Task: estimate the DFT-PBEsol result for TlCuSnTe₃ (#11).
Answer: DOS within ~0.4 eV of EF 0.289 states/eV per atom

Q: What does RPA@r2SCAN give for ZrGaAl2 (P4/mmm)?
A: The ΔEf is -0.5 eV per atom.

Q: What does DFT-PBEsol give for LuIrFeB₂ (#119)?
A: The volume per atom is 12 Å³/atom.

Task: estimate the vdW-DF-C09 result for C₂H₆Se₆ (#14).
Answer: electron effective mass m* 1.46 m0

Q: What does DFT-PBEsol give for Ce2Ag2O2TeS (Imma)?
A: The density is 7.587 g/cc, the mean distance to the closest neighbouring atom is 2.540 Å, the a is 5.654 Å, the lattice parameter b is 5.696 Å, the c-axis length is 18.69 Å and the mean Ag-site bond distance (CN = 7) is 2.787 Å.

Q: What does MACE-MPA-0 (machine-learned potential) give for Cs₄TiVF₁₀ (#12)?
A: The volume per atom is 22 Å³/atom.

Task: estimate the DFT-HSE06 result for Ca₂MgCo₂ (#71) (remark: doubtful: the run may have ended in a false, metastable or unconverged electronic or spin state).
Answer: bulk modulus B0 33 GPa

Q: What does HSE06+D3 give for SiH₄ (#217) ((111) in-plane biaxial strain of -2.4%, no out-of-plane cell relaxation) (remark: doubtful)?
A: The electron effective mass m* is 0.85 m0.

Q: What does PET-OMAD-S (machine-learned potential) give for MgGa₂SiAs₄ (#39)?
A: The ΔEf is -0.3 eV per atom.

Task: estimate the DFT-r2SCAN result for Sr₂AsBr (#166).
Answer: elastic Debye temperature θD 221.3 K

Task: estimate the DFT-PBEsol result for La2NiCuSi4 (Amm2) (+2.4% biaxial strain in the (001) plane, other dimensions held).
Answer: DOS within ~0.2 eV of EF 0.308 states/eV per atom, strain-induced change in total energy 14.75 meV atom⁻¹ and average in-plane stress (σxx + σyy)/2 (tensile > 0) 5.261 GPa

Task: estimate the rev-vdW-DF2 result for AuSe₂Br₆ (#2) (pressure: 1 GPa).
Answer: DOS within ~0.2 eV of EF 0.313 states/eV per atom